Within HSE06 (relaxed in HSE06), a-InGaZnO<sub>4</sub> with interstitial O (at a site where it rests at charge 0 as a peroxide ion, with O bonded to In at 2.15 Å, Ga at 2.20 Å, In at 2.30 Å, and O bonded to Ga at 1.95 Å, Zn at 2.13 Å) (remark: a learned potential made the glass; not checked against measurements, and a related check on crystals missed; the RPA puts such levels lower in energy; one site in one model; includes a lasting rearrangement of the glass) is found to have a (0/−2) CTL below the CBM of 0.74 eV.
Within r²SCAN, F on O's site in amorphous In-Ga oxide (In:Ga = 1:5) (at an O site originally bonded to Ga at 1.85 Å, Ga at 1.86 Å, In at 2.18 Å) (remark: a learned potential made the glass; not checked against measurements; one site in one model) is found to have a (+1/−1) CTL below the CBM of -0.57 eV.